We ran GAM on orthorhombic intermetallic Pt5Al [Cmmm, #65] and found that its atomic volume is 15 Å³ per atom. We ran r2SCAN+rVV10 on hexagonal PbCdSSe [P-6m2, #187] and found that its enthalpy of formation is -0.7 eV per atom. When MgCd3Se4 [P-43m] is calculated with DFT-PBEsol, the enthalpy of formation is -0.7 eV per atom. We ran MACE-MPA-0 (machine-learned potential) on trigonal titanium tantalum gallium carbide (TiTaGaC) [P-3m1, #164] and found that its bulk modulus B0 is 169 GPa. When orthorhombic zirconium tantalum carbide (ZrTa2C3) [Immm, #71] is calculated with DFT-r2SCAN (remark: without LO-TO splitting), the highest-frequency Γ mode without LO–TO splitting is 635 cm⁻¹. We ran DFT (LDA) on Fe3GaSi2 [P6/mmm] (-1.6% biaxial strain in the (0001) plane) and found that its magnetic moment is 0.0 μB/atom. When orthorhombic intermetallic TaPt [Cmcm, #63] is calculated with HSE12s, the softest optical mode frequency at q = 0 (negative if unstable) is 88.06 cm⁻¹. We ran DFT-HSE06 on orthorhombic intermetallic HfTiCo2W2 [Imm2, #44] and found that its atomic volume is 15 Å³ per atom. We ran DFT-HSE06 on monoclinic potassium palladium sulfide (K2PdS3) [C2/m, #12] and found that its enthalpy of formation is -0.6 eV per atom. We ran DFT-r2SCAN on cubic intermetallic HfAuCu4 [F-43m, #216] (+1% biaxial strain in the (001) plane) and found that its mass density is 12.65 g/cm³, its mean nearest-neighbour (NN) spacing is 2.568 Å, its min. Au–1NN distance is 2.837 Å, its longest Au bond length in the first coordination shell is 2.994 Å and its εzz (z normal to the (001) plane) is -0.899 %. When tetragonal intermetallic W3Fe5 [P4/mmm, #123] is calculated with r2SCAN+rVV10, the magnetic moment is 1.3 μB/atom. When monoclinic lanthanum sulfide (La2S3) [C2/m, #12] is calculated with DFT-r2SCAN, the mass density is 3.926 g/cm³, the mean nearest-neighbour (NN) spacing is 2.860 Å, the lattice parameter a is 7.381 Å, the cell parameter along the b axis is 12.73 Å, the unit-cell edge length c is 7.147 Å and the lattice angle β of the conventional cell is 109.5 degrees. When La2S3 (hexagonal) is measured, the density is 4.911 g/cm³ (284 K). When cubic strontium calcium chloride (SrCa3Cl8) [Pm-3m, #221] is calculated with rVV10 (remark: doubtful: the cell and its end members may not have kept one structure), the SrCl2–CaCl2 mixing energy (Fm-3m endmembers as reference) is 5.508 meV atom⁻¹. When Li3Sc3Ag3Al2Ga [Imm2] is calculated with DFT-r2SCAN, the Ga–neighbour distance averaged over the 8 closest atoms is 2.791 Å. We ran DFT-HSE06 on tetragonal calcium osmium arsenide (CaOs2As2) [I4/mmm, #139] and found that its D(E) averaged from about 0.2 eV below to about 0.2 eV above EF is 0.222 states/eV per atom. We ran DFT-r2SCAN on tetragonal Hg4MgSTe4 [I-4m2, #119] (-0.75% biaxial strain in the (001) plane) (remark: without LO-TO splitting) and found that its highest-frequency Γ mode without LO–TO splitting is 274 cm⁻¹. When orthorhombic intermetallic Sr2Cu2Al [Immm, #71] is calculated with MACE-MPA-0 (machine-learned potential), the bulk modulus B0 is 31 GPa. We ran r2SCAN+rVV10 on SnBr2 [C2/m] (on the lattice of SnCl2) and found that its calculated VBM–CBM gap is 1.5 eV. When unstrained SnBr2 (Pnma) is measured, the band gap is 3.4 eV. When tetragonal intermetallic CdTi2Mo [P4/mmm, #123] is calculated with DFT-HSE06, the calculated VBM–CBM gap is 0.0 eV. When MgZn3SeS2Te [Amm2] is calculated with DFT-r2SCAN, the hole effective mass (harmonic mean over directions) is 0.322 mₑ, the maximum zone-centre phonon frequency ω_max of the modelled cell is 312.0 cm⁻¹ and the MgZn3Se3Te–MgZn3S3Te mixing energy (Amm2 endmembers as reference) is 10.56 meV atom⁻¹. We ran DFT-PBEsol on orthorhombic Al2InNiAu2Ti3 [Amm2, #38] and found that its D(E) averaged from about 0.2 eV below to about 0.2 eV above EF is 0.826 states/eV per atom, its Voigt–Reuss–Hill shear modulus is 55.08 GPa, its VRH-averaged elastic modulus E is 146.2 GPa, its νH is 0.327, its polycrystalline longitudinal elastic wave velocity vl is 4.921 km/s and its shear sound speed (polycrystalline) is 2.496 km/s. We ran rigid-ion Morse (force field) on monoclinic SnTi2Ca2SiO10 [C2, #5] (+2.25% biaxial strain in the (010) plane) (remark: without LO-TO splitting) and found that its highest-frequency Γ mode without LO–TO splitting is 921 cm⁻¹. When monoclinic ZnCu2SiO4 [C2/m, #12] is calculated with DFT-PBEsol, the static εr is 11. We ran DFT-r2SCAN on trigonal strontium iridium rhodium oxide (SrIrRhO6) [P312, #149] and found that its atomic volume is 14 Å³ per atom.